formula; case; method; remark; result
amorphous InGaZnO4 quenched at 270 K/ps; "O atom (neighbours Ga at 1.86 Å (which has 5 O), Ga at 1.87 Å (3 O), Zn at 1.95 Å (5 O); 3.23 Å from the defect) at an O vacancy (charge 0; the missing O was bonded to 1 In, 2 Ga and 1 Zn; nearest metals Ga at 1.5 Å, Zn at 1.7 Å, Ga at 2.4 Å, In at 2.5 Å and In at 3.5 Å)"; r2SCAN; "such values missed their lab check; a learned potential made the glass; the sign means little, as η is near 1"; "electric quadrupole coupling constant C_Q of the O-17 nucleus 5.34 MHz; η (EFG) 0.90"
amorphous ternary oxide containing gallium and zinc in a mole ratio of 1 to 1; "O atom (bonded to 3 Ga and 1 Zn; to 2 Ga and 1 Zn without the defect; 2.18 Å from the defect) at an O vacancy (charge +2; the missing O was bonded to 2 Ga and 1 Zn; nearest metals Ga at 1.9 Å, Ga at 2.0 Å, Zn at 2.2 Å, Zn at 3.1 Å and Ga at 3.2 Å)"; LAK on r2SCAN geometries; "such values missed their lab check; a learned potential made the glass"; electric quadrupole coupling constant C_Q of the O-17 nucleus -3.24 MHz
amorphous mixed oxide of indium, gallium and zinc in the atomic proportions 5:1:6; "O atom (bonded to 2 In, 1 Ga and 1 Zn; 3.60 Å from the defect) at an O vacancy (charge +2; the missing O was bonded to 3 In; nearest metals In at 2.3 Å, In at 2.5 Å, In at 3.0 Å, In at 3.2 Å and In at 3.3 Å)"; HSE06 on r2SCAN geometries; "such values missed their lab check; a learned potential made the glass; includes a lasting rearrangement of the glass"; electric quadrupole coupling constant C_Q of the O-17 nucleus 1.73 MHz
amorphous In-Ga-Zn oxide (In:Ga:Zn = 4:2:3); "O atom (bonded to 2 In and 2 Ga; 2.86 Å from the defect) at an O vacancy holding two H (charge 0; as two H on metals; the missing O was bonded to 3 In and 1 Zn; nearest metals Zn at 2.1 Å, In at 2.2 Å, In at 2.3 Å, In at 2.5 Å and Zn at 3.1 Å)"; LAK on r2SCAN geometries; "such values missed their lab check; a learned potential made the glass"; electric quadrupole coupling constant C_Q of the O-17 nucleus 1.69 MHz
amorphous mixed oxide of indium, gallium and zinc in the atomic proportions 3:1:1; "O atom (bonded to 4 In; 2.59 Å from the defect) at interstitial H (charge -1; as a hydroxyl; nearest metals In at 2.5 Å, Zn at 2.7 Å, In at 2.7 Å, In at 2.8 Å and In at 3.1 Å)"; HSE06 on r2SCAN geometries; "such values missed their lab check; a learned potential made the glass; it may ionize in a larger cell; metals trap two of the electrons, and in HSE06 such forms are almost never as stable as charge +1; includes a lasting rearrangement of the glass"; electric quadrupole coupling constant C_Q of the O-17 nucleus -2.26 MHz
amorphous-phase In2O3; "O atom (bonded to 3 In; 3.19 Å from the defect) at an O vacancy (charge 0; the missing O was bonded to 4 In; nearest metals In at 1.8 Å, In at 2.0 Å, In at 2.6 Å, In at 3.0 Å and In at 3.7 Å)"; LAK on r2SCAN geometries; "such values missed their lab check; a learned potential made the glass; it may ionize in a larger cell"; electric quadrupole coupling constant C_Q of the O-17 nucleus 4.09 MHz